Mo<sub>3</sub>IrPt<sub>2</sub> (P2/m, monoclinic), (1 0 0)-oriented surface, thickness t = 4.9 Å / HSE06 / density of states within about 0.2 eV of the Fermi energy: 0.540 states/eV per atom
Hf<sub>6</sub>MnZn<sub>5</sub> (Immm, orthorhombic), (0 0 1)-oriented surface, thickness t = 13.7 Å / r²SCAN / density of states within about 0.2 eV of the Fermi energy: 0.696 states/eV per atom
VSn<sub>2</sub> (P6<sub>2</sub>22, hexagonal), (0001)-oriented surface, thickness t = 12.1 Å / LDA / density of states within about 0.2 eV of the Fermi energy: 1.064 states/eV per atom / degree of spin polarisation around E<sub>F</sub>: 11.11 % / largest local magnetic moment (spin contribution): 1.856 μB
MoCu (P4/mmm), (101) surface, 8.7 Å film / r²SCAN / density of states within about 0.2 eV of the Fermi energy: 0.729 states/eV per atom
NbPd<sub>8</sub> (I4/mmm, tetragonal), (1 0 0)-oriented surface, thickness t = 16.5 Å / rev-vdW-DF2 / density of states within about 0.2 eV of the Fermi energy: 0.968 states/eV per atom
Ir (R-3m, rhombohedral), (10-11)-oriented surface, thickness t = 11.7 Å / HSE06 / density of states within about 0.2 eV of the Fermi energy: 0.912 states/eV per atom
IrCo (Pnma, orthorhombic) / HISS / density of states within about 0.2 eV of the Fermi energy: 0.375 states/eV per atom / degree of spin polarisation around E<sub>F</sub>: -28.47 % / largest local magnetic moment (spin contribution): 2.239 μB
W<sub>4</sub>C<sub>3</sub> (R-3m, rhombohedral), (11-20)-oriented surface, thickness t = 7.5 Å / r²SCAN / density of states within about 0.2 eV of the Fermi energy: 0.438 states/eV per atom